compound  space group  method  elastic tensor component C11 [GPa]  elastic tensor component C12 [GPa]  elastic tensor component C13 [GPa]  elastic tensor component C33 [GPa]  elastic tensor component C44 [GPa]  elastic tensor component C66 [GPa]
tetragonal AuAgSc  I4mm  DFT-r2SCAN  143  109  82.6  204  52.6  88.6